First-principles data

adsorbed CH$_{3}$ on the silicon-terminated (210) surface of HfSi (indexed with b < c < a); rev-vdW-DF2; zero-point energy change on adsorption: 0.14 eV; net Bader charge on the adsorbate: -0.69 e; work function change on adsorption (one adsorbate per 1.07 nm²): -0.39 eV; highest harmonic wavenumber of the adsorbate: 2968 cm-1
unpassivated silicon (100) in the p(2×2) tilted-dimer structure, C atom (bonded to 2 H, C and Al; C-C 1.53 Å, C-Al 1.99 Å; one of 2 alike) of intact adsorbed AlEt3, areal coverage of 0.85 per square nanometer; PBEsol ΔSCF on r²SCAN+rVV10 geometries (remark: its lab check passed, but had no case like this; at best metastable, as a reacted form is lower); core-level C 1s binding energy (from the vacuum level of the adsorbate-free surface, calibrated to one measured line): 288.03 eV
Si–N bond cleavage in the silicon oxynitride cluster model Si(OSiH$_{3}$)$_{3}$-NHSiH$_{3}$ by HF in aqueous solution, plus 3 explicit H2O, etchant conc. 1 M, proceeding associatively; r²SCAN-D4/SMD//B3LYP-D4 (remark: this method missed its lab check); Gibbs energy of the product complex relative to the separated reactants (25 °C): -13.5 kJ/mol
gas-phase reaction TiCl3(OAc) → TiCl3 + OAc; r²SCAN-D4//PBE0-D3(BJ) (remark: not checked against measurements); bond dissociation enthalpy at 298 K: 390.9 kJ/mol
water-induced Si–H bond rupture in SiH(GeH$_{3}$)F–H, a cluster model for SiGe, in aqueous solution, microsolvated by 3 additional waters, in pure water, associative channel; ωB97M-V/C-PCM//B3LYP-D4 (remark: this method missed its lab check); Gibbs energy of the reactant complex relative to the separated reactants (25 °C): 20.8 kJ/mol; Gibbs energy of the first transition state relative to the separated reactants (Si-O forms and 2 H transfers, 25 °C): 76.2 kJ/mol; Gibbs energy of the intermediate relative to the separated reactants (adduct, 25 °C): 74.0 kJ/mol; Gibbs energy of the second transition state relative to the separated reactants (Si-H breaks and H transfer, 25 °C): 81.7 kJ/mol; Gibbs energy of the product complex relative to the separated reactants (25 °C): -60.6 kJ/mol
CH$_{3}$C(CH)NC(CH$_{3}$)(O)O(a) → CH$_{3}$C(CH)N(a) + CH$_{3}$C(O)O(a) on the copper (111) surface; rev-vdW-DF2 (remark: this method missed its lab check); activation barrier from the adsorbed reactant: 0.34 eV
α-cristobalite SiO$_{2}$ (101) with silanol number α$_{OH}$ = 4.9 nm⁻² (single silanols), Cl atom (in Cl3HOW; bonded to W; one of 2 alike) of the adsorbed product of the step O-WCl4* + H2O → O-WCl3(OH)* + HCl (earlier: WCl5 binds at O-H and loses Cl as HCl), areal coverage of 0.61 per square nanometer; HSE06 ΔSCF on r²SCAN+rVV10 geometries (remark: its lab check passed, but had no case like this; the product may have lower forms); core-level Cl 2p3/2 binding energy (from the vacuum level of the adsorbate-free surface, calibrated to one measured line): 204.88 eV
clean CoSi$_{2}$(111) surface with Si–Co–Si trilayer termination, C atom (bonded to H, 2 C and Pt, and to Si of the surface) of intact adsorbed Pt(MeCp)Me3, areal coverage of 0.91 per square nanometer; PBEsol ΔSCF on r²SCAN+rVV10 geometries (remark: not checked against measurements); core-level C 1s binding-energy shift (relative to C bonded to H, 2 C and Pt in gaseous Pt(MeCp)Me3, 1.41, 1.43 and 2.33 Å from its heavy neighbours, after adding the adsorbate-free surface's work function): -0.28 eV
appearance of O⁺ from gaseous NbO(OH)3 under electron impact (co-products: Nb(OH)3 + 2 e⁻); ωB97M-V//ωB97X-D3(BJ) (remark: not checked against measurements; a ground state's spin is unsure); thermochemical threshold energy at 0 K: 21.44 eV
polar orthorhombic O$_{2}$Zr, Zr-site Cu ($\mathrm{Cu_{Zr}}$), chemical potentials referenced to the elemental phases; rev-vdW-DF2 with HSE06 band edges (remark: not checked against measurements); formation energy with Fermi level in mid gap: 9.07 eV; most stable charge with Fermi level in mid gap: -2 e
Cl substituting for Si at the coincidence interface of Si-terminated CoSi2(111) with bcc Ta(110), on the Si site 2.5 Å from the interface, 1 solute atom per 1.22 nm², 5:8 surface cell match, 24.7° rotation, Ta strained by 0.5% and -1.5%; r²SCAN (remark: not checked against measurements; an idealized interface, with no sites tried inside the Ta); segregation energy from a substitutional site in bulk CoSi2 (negative if bound): 0.12 eV
amorphous InGaZnO$_{4}$, O atom (bonded to 1 In, 1 Ga and 1 Zn; 3.19 Å from the defect) at interstitial H (charge -1; as H on metal; nearest metals In at 1.8 Å, In at 2.0 Å, Ga at 3.0 Å, Ga at 3.0 Å and In at 3.1 Å); r²SCAN (remark: such values missed their lab check; a learned potential made the glass; usually not the lowest form at this charge; includes a lasting rearrangement of the glass); quadrupole coupling C_Q of ¹⁷O: 3.94 MHz; field-gradient asymmetry η: 0.65